Crystal, System, Method, Remark, ¹⁷O NMR quadrupolar coupling parameter C_Q [MHz]
a-InGaZnO4 (cooling rate 270 K/ps), "O atom (bonded to 2 In, 1 Ga and 1 Zn; 2.52 Å from the defect) at interstitial H (charge -1; as H on metal; nearest metals Zn at 1.6 Å, In at 1.8 Å, Ga at 2.5 Å, Zn at 3.0 Å and In at 3.2 Å)", HSE06 on r²SCAN geometries, such values missed their lab check; a learned potential made the glass; usually not the lowest form at this charge, -2.42